compound  system  theory  result
alpha-germanium  Be substitutional, expt. lattice, Q = -2  DFT (r2SCAN)  average net Bader charge of 4 germanium atoms at a distance of 2.2 Å from the defect centre -0.34 e; average net Bader charge of 9 germanium atoms at a distance of 3.9 Å from the defect centre -0.02 e; average net Bader charge of 3 germanium atoms at a distance of 4.0 Å from the defect centre -0.02 e
corundum (aluminium oxide)  Ge at the Al position, charge -1, atom: Ge with 6 O at 2.07 to 2.30 Å, part of the defect  DFT (r2SCAN)  Ge Bader charge q (ground state) 1.36 e